Simulation summary

4H-SiC, titanium interstitial defect (Ti$_{\mathrm{i}}$), 4H polytype, charge +1, spin 3/2, about C3v symmetry, nucleus: C with 4 Si at 1.84 to 1.98 Å and 1 Ti at 2.12 Å, 2.12 Å from the atom with the most spin, mean of 3 alike by HSE => A(¹³C) principal value (smallest in magnitude) -0.60 MHz, principal ¹³C hyperfine coupling constant of intermediate magnitude -1.39 MHz, largest-magnitude principal value of the ¹³C hyperfine tensor -4.71 MHz, core-polarization contribution to the ¹³C isotropic hyperfine coupling constant -3.57 MHz